Computed values

Calculations on the ligand redistribution CuCl(g) + GeH4(g) → CuH(g) + GeH3Cl(g) with ωB97X-D3(BJ) yield a distance between the Cu and Cl atoms of the reacting bond in the first reactant of 2.08 Å, a Cu-Cl Mayer BO (reacting bond, reactant 1) of 0.94, a Hirshfeld charge of Cu in the first reactant of 0.42 e, a bond distance d(Ge–H) (reactant 2, reacting bond) of 1.53 Å, a MBO of the reacting Ge–H bond in reactant 2 of 0.96 and a Hirshfeld atomic charge q(Ge) in the second reactant of 0.24 e.